{"formula": "Ru(0001) (clean surface)", "case": "MoCl5 adsorbed on a full inhibitor layer of ethanol (bound by EtOH → C2H5O* + ½ H2; 5.7 per nm²), supercell area of 1.57 nm²", "xc": "transition-state theory on optB88-vdW//r2SCAN+rVV10", "remark": "not checked against measurements; it binds more strongly between the inhibitors; the adsorbed precursor is ionized, so this holds only at about one per cell; with estimated vibrations", "Arrhenius activation energy of molecular desorption (400 °C) [eV]": 1.52, "log10 of the rate constant of molecular desorption in s⁻¹ (250 °C)": 2.2, "log10 of the rate constant of molecular desorption in s⁻¹ (400 °C)": 5.5, "log10 of the rate constant of molecular desorption in s⁻¹ (550 °C)": 7.5}
{"formula": "gaseous InH(tBu)", "case": "name: (tert-butyl)hydridoindium", "xc": "ωB97M-V//ωB97X-D3(BJ)", "remark": "not checked against measurements", "adiabatic ionization energy [eV]": 6.00}
{"formula": "polar orthorhombic Hf0.5Zr0.5O2 (space group 29) with cation-site Ga at 6.25% and compensating O vacancies on 1.56% of the O sublattice", "case": "ε_biax = +2%, (111) film, one Hf15Zr15Ga2O63 SQS, monodomain, axes: 1 long, 3 along P (P = 0 in fluorite)", "xc": "DFT-LDA", "remark": "not checked against measurements; functionals disagree widely", "piezoelectric constant d33,f of a clamped film (along its normal) [pm/V]": 0.11}
{"formula": "amorphous Ga-Zn oxide (Ga:Zn = 2:1)", "case": "Zn atom (bonded to 4 O; 3.93 Å from the defect) at an O vacancy holding one H (charge +1; as H on metal; the missing O was bonded to 3 Ga; nearest metals Ga at 1.8 Å, Ga at 2.0 Å, Ga at 2.3 Å, Zn at 3.2 Å and Ga at 3.3 Å)", "xc": "HSE06 on r2SCAN geometries", "remark": "such values missed their lab check; a learned potential made the glass", "quadrupole coupling C_Q of ⁶⁷Zn [MHz]": 39.2}
{"formula": "amorphous InGaZnO4 quenched at 270 K/ps", "case": "O atom (bonded to 1 In and 2 Ga at 1.83 to 2.18 Å), defect-free, melt-quenched sample 4", "xc": "r2SCAN with semicore states", "remark": "such values missed their lab check; a learned potential made the glass", "quadrupole coupling C_Q of ¹⁷O [MHz]": 4.65}
{"formula": "4H-silicon carbide", "sg": "No. 186", "case": "W at an interstitial site (W_i), spin-polarized, total moment 1 μB at charge state +1 and 0 μB at charge state 0", "xc": "HISS", "remark": "such values missed their lab check", "vertical emission energy if radiative (electron capture at charge +1) [eV]": 0.83, "vertical photoionization energy (electron release from charge 0) [eV]": 1.75, "vertical emission energy if radiative (hole capture at charge 0) [eV]": 1.93, "vertical photoionization energy (hole release from charge +1) [eV]": 2.86}
{"formula": "gas-phase electron-impact dissociative ionization AsOF2 + e⁻ → F⁺ + AsOF + 2e⁻", "xc": "CCSD(T)//ωB97X-D3(BJ)", "remark": "not checked against measurements", "thermochemical threshold energy at 0 K [eV]": 19.69}
{"formula": "gas-phase reaction MoCl5(NMe2) → MoCl5 + NMe2", "xc": "a collision-limit estimate on CCSD(T)//PBE0-D3(BJ)", "remark": "not checked against measurements", "log10 of an upper bound on the high-pressure rate constant in s⁻¹ (200 °C)": 1.6, "log10 of an upper bound on the high-pressure rate constant in s⁻¹ (300 °C)": 4.7, "log10 of an upper bound on the high-pressure rate constant in s⁻¹ (400 °C)": 6.9}
{"formula": "initially bare (100) surface of TiN after replacing 5.6 N per nm² with 3 F each", "case": "reaction N(surface) + 3/2 F2(g) → 3 F(surface) + 1/2 N2(g), cell area 0.71 nm²", "xc": "RPBE//r2SCAN+rVV10", "remark": "not checked against measurements; a rebuilt layer, which a real surface needn't reach", "mean reaction energy (from zero up to this coverage) [eV]": -10.15}
{"formula": "hafnia (HfO2)", "sg": "No. 29", "case": "Ti incorporated on the Hf sublattice paired with C incorporated on the O sublattice (Ti_Hf–C_O), most stable geometry for each charge state", "xc": "DD-r2SCAN", "remark": "the pair may not be bound; the supercell may bias an open shell's anisotropy; not checked against measurements", "lowest principal value of the elastic dipole (positive if it expands the crystal) (charge -3, Fermi level at the valence band top) [eV]": 8.3, "middle principal value of the elastic dipole (positive if it expands the crystal) (charge -3, Fermi level at the valence band top) [eV]": 18.6, "highest principal value of the elastic dipole (positive if it expands the crystal) (charge -3, Fermi level at the valence band top) [eV]": 22.6}
{"formula": "α-quartz silica", "case": "Cu at an interstitial site paired with C incorporated on the Si sublattice (Cu_i–C_Si), charge 0, spin 1/2, about C2 symmetry, nucleus: Cu with 2 O at 1.78 Å and 1 C at 1.91 Å, part of the defect and with the most spin", "xc": "PBEsol on HSE06 geometries", "remark": "not checked against measurements", "quadrupole coupling eQVzz/h of ⁶³Cu [MHz]": -32.0}
{"formula": "Mo(110) (clean surface)", "case": "reaction Ru(tmm)(CO)3 → C7H5O3Ru* + H* (by C-H scission; Ru(tmm)(CO)3 = tricarbonyl(trimethylenemethane)ruthenium) at a full inhibitor layer of trimethoxy(propyl)silane (bound by Si(nPr)(OMe)3 → SiC5H13O2* + CH2O* + ½ H2; 2.0 per nm²), surface cell area 1.54 nm², p = 10 Pa", "xc": "transition-state theory on r2SCAN+rVV10", "remark": "not checked against measurements; an unconfirmed saddle; assumes that the H is carried off; with estimated vibrations", "log10 of the net rate per site in s⁻¹, ignoring competing reactions (150 °C)": -2.0, "log10 of the net rate per site in s⁻¹, ignoring competing reactions (250 °C)": -2.2, "log10 of the net rate per site in s⁻¹, ignoring competing reactions (350 °C)": -2.3}
{"formula": "gas-phase reaction SnCl4 + HF → SnFCl3 + HCl", "xc": "transition-state theory on ωB97M-V//PBE0-D3(BJ)", "remark": "not checked against measurements; the barrier from the reactants' complex may be much higher", "log10 of the rate per molecule in s⁻¹ under 100 Pa of the co-reactant (200 °C)": -3.3, "log10 of the rate per molecule in s⁻¹ under 100 Pa of the co-reactant (300 °C)": -2.1, "log10 of the rate per molecule in s⁻¹ under 100 Pa of the co-reactant (400 °C)": -1.3}
{"formula": "O/c-TaN(100) (cubic phase) with 20.8 O atoms nm⁻² adsorbed on the originally clean surface", "case": "cell area 0.77 nm²", "xc": "RPBE//r2SCAN+rVV10", "remark": "a rebuilt layer, which a real surface needn't reach; r2SCAN+rVV10's magnetism here may be an artefact; the slab may be too thin; the starting surface has a lower form", "work function [eV]": 4.15, "change in work function from the unmodified surface [eV]": 1.20}
{"formula": "Zn(C2H5)2* fragmentation step giving Zn(C2H5)* + C2H5* on an Ir(111) slab", "xc": "optB88-vdW//rev-vdW-DF2", "remark": "the same calculation in rev-vdW-DF2 missed its lab check; it probably has a faster way to split; further bonds break past the saddle", "activation barrier from the adsorbed reactant [eV]": 0.01, "energy of the transition state relative to the gas-phase reactant [eV]": -1.80}
{"formula": "B2 ruthenium aluminide", "case": "Pt incorporated on the Al sublattice (Pt_Al)", "xc": "GGA-PBEsol", "remark": "not checked against measurements", "relaxation volume [Å³]": 3.2, "slope of the formation energy with tensile biaxial strain in the (001) plane [meV/%]": -46, "slope of the formation energy with tensile strain under uniaxial stress along [100] [meV/%]": -16}
{"formula": "the gas-phase ion-pair formation e⁻ + ZrClBr2 → ZrBr2⁺ + Cl⁻ + e⁻", "xc": "r2SCAN-D4//ωB97X-D3(BJ)", "remark": "not checked against measurements", "thermochemical threshold energy at 0 K [eV]": 8.79}
{"formula": "gaseous GaCl(AsH3)", "case": "name: (arsine)chlorogallium", "xc": "binary-encounter-Bethe (BEB) theory on Hartree-Fock orbitals with an ωB97M-V threshold", "remark": "not checked against measurements", "electron-impact ionization rate coefficient (Maxwellian electrons, kT = 2 eV) [m³/s]": 4.5e-16, "electron-impact ionization rate coefficient (Maxwellian electrons, kT = 3 eV) [m³/s]": 3.4e-15, "electron-impact ionization rate coefficient (Maxwellian electrons, kT = 5 eV) [m³/s]": 2e-14, "electron-impact ionization rate coefficient (Maxwellian electrons, kT = 10 eV) [m³/s]": 9.5e-14}
{"formula": "polar orthorhombic (Pca21) ZrO2 with Ti on 6.25% of the cation sites", "case": "clamped to the polar phase's (001) plane at -2% biaxial strain, in its own lowest orientation, one quasi-random Zr30Ti2O64 cell", "xc": "HSE06 on r2SCAN+rVV10 geometries", "remark": "not checked against measurements", "highest filled level relative to the polar Pca21 film's (aligned at the anions) [eV]": -0.04, "lowest empty level relative to the polar Pca21 film's (aligned at the anions) [eV]": -0.07}
{"formula": "gas-phase dissociative electron attachment e⁻ + YCp3 → YCp2⁻ + Cp", "xc": "B2GP-PLYP-D3(BJ)//ωB97X-D3(BJ)", "remark": "not checked against measurements", "thermochemical threshold energy at 0 K [eV]": 3.92}
{"formula": "β-Si3N4(0001) with 6.0 NH2/nm² and 6.0 NH/nm²", "case": "gain peak (mostly the antisymmetric N-H stretch of weakly hydrogen-bonded NH2 bonded to Si) in the infrared difference spectrum (after less before, reacting groups only, field normal to the surface, 20 cm-1 line width) of the step N-H* + SiMe3Cl → N-SiMe3* + HCl, simulation cell of 1.5 nm²", "xc": "r2SCAN+rVV10", "remark": "such values missed their lab check in r2SCAN+rVV10; the product may have lower forms", "harmonic wavenumber [cm-1]": 3619}
{"formula": "gas-phase dissociative electron attachment e⁻ + SiCl(NMe2)2 → SiCl(NMe2) + NMe2⁻", "xc": "PBE0-D3(BJ)//ωB97X-D3(BJ)", "remark": "not checked against measurements", "thermochemical threshold energy at 0 K [eV]": 1.58}
{"formula": "adsorbed silicon atom on the Si-terminated surface of (10-11)-oriented C40 TaSi2", "case": "surface atoms displaced to the lowest-energy structure found in the as-cut cell", "xc": "RPBE", "remark": "not checked against measurements", "effective formation energy (against the bulk, stoichiometric crystal at 300 °C) [eV]": 0.18}
{"formula": "Si(111) capped by a monolayer of Cl, one on each topmost Si", "case": "etch step (*Si)3SiCl + HF(g) → (*Si)2SiClF + *SiH (HF breaking the Si-Si back bond), cell area 1.15 nm²", "xc": "rev-vdW-DF2//r2SCAN+rVV10", "remark": "not checked against measurements; other bonds change too", "reaction energy (from the separated reactants to the product) [eV]": 0.26}